{"formula": "Sn3Si4Ge7", "sg": "R3", "case": "carbon-on-germanium substitution (site 2 of 3), 1 in 14", "xc": "r2SCAN+SOC", "substitution energy E_sub [eV]": 2.1}
{"formula": "Ag3Sn", "sg": "I4/mmm", "case": "zinc-on-silver substitution (site 1 of 2), 1 in 24", "xc": "r2SCAN", "substitution energy E_sub [eV]": 0.3}
{"formula": "La3AgSnS7", "sg": "P63", "case": "iodine-on-sulfur substitution (site 3 of 3), 1 in 28", "xc": "r2SCAN+D3(BJ)", "remark": "doubtful: it includes the strain energy of another functional's geometry", "substitution energy E_sub [eV]": 1.9}
{"formula": "CaCr2HfO6", "sg": "R3", "case": "nickel-on-chromium substitution (site 1 of 2), 1 in 8", "xc": "r2SCAN+rVV10", "remark": "doubtful: it includes the strain energy of another functional's geometry", "substitution energy E_sub [eV]": 3.7}
{"formula": "Ba2Pd4SbBi3", "sg": "C222", "case": "platinum-on-palladium substitution (site 2 of 3), 1 in 12", "xc": "AM05", "remark": "doubtful: it includes the strain energy of another functional's geometry", "substitution energy E_sub [eV]": 0.2}
{"formula": "Ba3SrMg8", "sg": "P3m1", "case": "lanthanum-on-barium substitution (next to 3 Ba, 12 Mg and 1 Sr), 1 in 9", "xc": "HSE06", "substitution energy E_sub [eV]": 0.0}
{"formula": "WIr2In", "sg": "P4/mmm", "case": "aluminum-on-indium substitution, 1 in 8", "xc": "SOGGA", "substitution energy E_sub [eV]": -1.0}
{"formula": "MgYGe", "sg": "I4/mmm", "case": "Sn substituting for Ge, 1 in 10", "xc": "HSE06", "substitution energy E_sub [eV]": 0.4}
{"formula": "Ga2Al3P5", "sg": "C2", "case": "silicon-on-aluminum substitution (site 2 of 2), 1 in 9", "xc": "PBEsol", "substitution energy E_sub [eV]": 1.6}
{"formula": "FeCo6Al5", "sg": "C2/m", "case": "Hg substituting for Al (site 3 of 3), 1 in 15", "xc": "r2SCAN", "remark": "doubtful", "substitution energy E_sub [eV]": 3.2}
{"formula": "Mg3Cd3SSe5", "sg": "Cm", "case": "lithium-on-magnesium substitution (site 2 of 3), 1 in 9", "xc": "AM05", "remark": "doubtful: it includes the strain energy of another functional's geometry", "substitution energy E_sub [eV]": 1.5}
{"formula": "L12 TiPt3", "sg": "Pm-3m", "case": "molybdenum-on-platinum substitution, 1 in 24", "xc": "r2SCAN+SOC", "remark": "doubtful", "substitution energy E_sub [eV]": 0.8}
{"formula": "Zr5N2", "sg": "P-1", "case": "hafnium-on-zirconium substitution (site 2 of 3), 1 in 20", "xc": "HSE06", "remark": "doubtful: it includes the strain energy of another functional's geometry", "substitution energy E_sub [eV]": 0.0}
{"formula": "corundum-type V2O3", "sg": "R-3c", "case": "Li substituting for V, 1 in 16", "xc": "GAM", "remark": "doubtful: it includes the strain energy of another functional's geometry", "substitution energy E_sub [eV]": -0.8}
{"formula": "Sc2CuSe4", "sg": "I41/amd", "case": "bromine-on-selenium substitution, 1 in 16", "xc": "r2SCAN", "substitution energy E_sub [eV]": -1.2}
{"formula": "Au5Cu", "sg": "P-62m", "case": "lithium-on-gold substitution (next to 9 Au and 3 Cu), 1 in 30", "xc": "r2SCAN+rVV10", "substitution energy E_sub [eV]": -1.1}
{"formula": "CaSc2Zn9", "sg": "C2/m", "case": "gold-on-zinc substitution (site 2 of 3), 1 in 27", "xc": "PET-OMat-S (machine-learned potential)", "substitution energy E_sub [eV]": -0.6}
{"formula": "MAX-phase Ti2GaC", "case": "nitrogen-on-carbon substitution, 1 in 8", "xc": "AM05", "remark": "doubtful: it includes the strain energy of another functional's geometry", "substitution energy E_sub [eV]": -2.2}
{"formula": "alpha-Ti3C2Si", "case": "aluminum-on-titanium substitution (6-fold site), 1 in 24", "xc": "r2SCAN+D3(BJ)-ATM", "substitution energy E_sub [eV]": 3.0}
{"formula": "Ca9Sn3O2", "sg": "P-3m1", "case": "strontium-on-calcium substitution (14-fold site), 1 in 18", "xc": "HSE06", "substitution energy E_sub [eV]": 0.2}
{"formula": "TaSi2", "sg": "P3112", "case": "Ca substituting for Ta, 1 in 9", "xc": "PBEsol", "substitution energy E_sub [eV]": 2.6}
{"formula": "Sc6GaN7", "sg": "C2/m", "case": "sulfur-on-nitrogen substitution (site 4 of 4), 1 in 21", "xc": "HSE06", "remark": "doubtful: it includes the strain energy of another functional's geometry", "substitution energy E_sub [eV]": 1.5}
{"formula": "Au4Ag3Bi", "sg": "Pmma", "case": "Cd substituting for Au (site 1 of 2), 1 in 16", "xc": "HSE06", "substitution energy E_sub [eV]": -0.1}
{"formula": "SrMgAu2Ge2", "sg": "C2/m", "case": "indium-on-gold substitution, 1 in 8", "xc": "PBEsol", "remark": "doubtful", "substitution energy E_sub [eV]": 1.0}